compound & symmetry & case & functional & formation energy [eV/atom] & experiment \\
\hline
triclinic CaAs$_{2}$P & P$\bar{1}$ & spin-restricted & r2SCAN meta-GGA & -0.70 & - \\
In4AuTe2 & P-3m1, trigonal & - & r2SCAN+rVV10 & -0.23 & - \\
tetragonal NiNb$_{3}$Ti$_{4}$ & P4/mmm & - & r2SCAN meta-GGA & -0.03 & - \\
rhombohedral GaAlB$_{2}$O$_{6}$ & R$\bar{3}$ & - & HSE06 hybrid DFT & -2.53 & - \\
trigonal MgBr$_{2}$ (magnesium bromide) & P$\bar{3}$m1 & - & r2SCAN+rVV10 & -1.71 & formation enthalpy -1.788 eV/atom (CdI2 type, 298 K) \\
rhombohedral AlCu$_{3}$Mg$_{2}$ & R$\bar{3}$m & - & r2SCAN meta-GGA & -0.23 & - \\
cubic Al$_{12}$Cu$_{12}$Sc$_{5}$ & I$\bar{4}$3m & - & DFT (PBEsol) & -0.31 & - \\
tetragonal TiGeTe & P4/nmm & - & optB86b-vdW & -0.60 & - \\
trigonal Sc$_{3}$BN & P3m1 & - & r2SCAN meta-GGA & -0.90 & - \\
rock-salt indium monoselenide & Fm$\bar{3}$m & - & r2SCAN meta-GGA & -0.55 & InSe (phase not stated): formation enthalpy -28.2 kcal/mol (298 K, combustion calorimetry) \\
rhombohedral W$_{6}$BeO$_{12}$ & R$\bar{3}$ & - & r2SCAN meta-GGA & -2.12 & - \\
tetragonal TaCu$_{2}$LiS$_{4}$ & P$\bar{4}$2m & - & r2SCAN meta-GGA & -0.93 & - \\
tetragonal PtOsZr$_{2}$Sb$_{2}$ & P$\bar{4}$m2 & - & r2SCAN meta-GGA & -0.93 & - \\
ilmenite-type ZnSnO3 & R-3 & - & r2SCAN meta-GGA & -1.72 & - \\
monoclinic Si$_{17}$C$_{18}$ & Cm & - & r2SCAN meta-GGA & -0.24 & - \\
ZrTaB4 & R-3m & - & r2SCAN meta-GGA & -0.87 & - \\